r²SCAN+rVV10 predicts that CrMoO6 (No. 5) has an energy of formation of -1.8 eV/atom. r2SCAN meta-GGA predicts that Na2WO4 (Fddd) has an energy of formation of -2.3 eV/atom. Experiment gives Na2WO4 (cubic, Fd-3m) a formation enthalpy of -1541.8 kJ/mol (298 K). r²SCAN+rVV10 predicts that TlYTe2 (No. 166) has an energy of formation of -1.2 eV/atom. r2SCAN meta-GGA predicts that Li2(BH4)Br (No. 33) has an energy of formation of -0.7 eV/atom. r²SCAN+rVV10 gives Zn(NO3)2 (R-3) an energy of formation of -0.6 eV/atom. In the lab, Zn(NO3)2 (Pa-3) shows a formation enthalpy of -483.7 kJ/mol (298 K). r2SCAN meta-GGA predicts that phase III sodium sulfate has an energy of formation of -2.0 eV/atom. Experiment gives it a formation enthalpy of -330.9 kcal/mol (III, 298 K). r2SCAN meta-GGA predicts that BaCd2TlBi (No. 63) (non-spin-polarized) has an energy of formation of -0.4 eV/atom. r²SCAN+rVV10 predicts that Cs2Hg2BiSb (No. 44) has an energy of formation of -0.4 eV/atom. r2SCAN meta-GGA gives LuMg2S3 (No. 12) an energy of formation of -1.7 eV/atom. r2SCAN meta-GGA gives K2CaRhSi (P4/nmm) an energy of formation of -0.5 eV/atom. r²SCAN+rVV10 predicts that Cs2HgO (R3m) has an energy of formation of -0.9 eV/atom. r²SCAN+rVV10 gives cesium hexachloroplumbate(IV) (No. 164) an energy of formation of -1.7 eV/atom. r²SCAN+rVV10 predicts that potassium pentafluorotellurate (No. 8) has an energy of formation of -2.6 eV/atom. optB86b-vdW gives ThH2Br2 (No. 115) an energy of formation of -1.0 eV/atom. r2SCAN meta-GGA gives La3NiN (No. 62) an energy of formation of -0.7 eV/atom. r²SCAN+rVV10 predicts that Cs2ZnInCl5 (No. 140) has an energy of formation of -1.7 eV/atom. r²SCAN+rVV10 predicts that RbCu4SeS2 (Cmcm) has an energy of formation of -0.5 eV/atom. r2SCAN meta-GGA predicts that NdReOsB2 (No. 22) has an energy of formation of -0.4 eV/atom. r2SCAN meta-GGA gives K2Zn2AlAs3 (No. 156) an energy of formation of -0.6 eV/atom. r²SCAN+rVV10 gives In2SeS (No. 15) an energy of formation of -0.7 eV/atom. DFT (PBEsol) predicts that copper(II) sulfide (No. 216) has an energy of formation of -0.2 eV/atom. In the lab, CuS (P63/mmc) shows a formation enthalpy of -53.1 kJ/mol, or -0.275 eV/atom (298 K). r2SCAN meta-GGA gives MgNiAs (No. 216) an energy of formation of -0.5 eV/atom. r2SCAN meta-GGA predicts that Hf4GaAlC2 (No. 187) has an energy of formation of -0.8 eV/atom. r2SCAN meta-GGA gives alpha-zinc orthovanadate an energy of formation of -2.2 eV/atom. r2SCAN meta-GGA predicts that YScCo4Si4 (P4/mmm) has an energy of formation of -0.7 eV/atom. r2SCAN meta-GGA predicts that CaHgIn6 (No. 225) has an energy of formation of -0.2 eV/atom. DFT (PBE) predicts that cubic Laves phase LaRh2 has an energy of formation of -0.7 eV/atom. r2SCAN meta-GGA gives ZnTi3N2 (P-3m1) an energy of formation of -1.4 eV/atom. DFT (PBEsol) predicts that CsPdPb (No. 11) has an energy of formation of -0.3 eV/atom. r2SCAN meta-GGA gives Sr2RuH4 (No. 123) an energy of formation of -0.5 eV/atom. r2SCAN meta-GGA gives RbHgS (No. 139) an energy of formation of -0.8 eV/atom. vdW-DF3-opt2 predicts that InGe2SCl (No. 156) has an energy of formation of -0.5 eV/atom.